First-principles data

Q: What does ωB97M-V//ωB97X-D3(BJ) give for the gas-phase dissociation PhCOOH⁺ → C7H5O2⁺ (SMILES [O]C(=O)c1ccccc1) (rearranged) + H (parent molecule: benzoic acid) (remark: not checked against measurements)?
A: The dissociation energy at 0 K is 2.70 eV.

Task: estimate the PBEsol on r2SCAN geometries result for an extra Cu atom in porous OSG (SiCOH) with CH3:Si = 2:3 (Fermi level at mid-gap) (remark: not checked against measurements; the glass is a bond-switching model).
Answer: most stable charge state 1 e

Task: estimate the ωB97X-D3(BJ) result for the addition MoO$_{2}$I$_{2}$(g) + H$_{2}$O(g) → MoO(OH)$_{2}$I$_{2}$(g).
Answer: activation entropy at 298 K and 1 bar (from separated reactants, singlet path) -152.3 J/(mol K) and zero-point contribution to the activation enthalpy (from separated reactants, singlet path) -0.6 kJ/mol

Task: estimate the HSE06 on r2SCAN geometries result for an O atom (bonded to 1 Ga and 2 Zn at 1.83 to 2.02 Å) in amorphous InGaZnO4 of low density (4.75 g/cm³) (defect-free, quenched sample 5) (remark: such values missed their lab check; a learned potential made the glass).
Answer: quadrupole coupling C_Q of ¹⁷O 5.33 MHz